First-principles data

Calculations on a single Sb adatom on Pt(111) (unreacted with the surface) with RPBE (remark: the same calculation in r2SCAN+rVV10 missed its lab check) yield an energy released on adsorbing a free atom from vacuum (positive if exothermic) of 4.19 eV.
Calculations on a lone magnesium adatom on otherwise adsorbate-free β-Mo2N(001) (unreacted with the surface) with r²SCAN+rVV10 (remark: this method missed its lab check; the slab's magnetism may be an artefact) yield an energy released on adsorbing a free atom from vacuum (positive if exothermic) of 1.86 eV.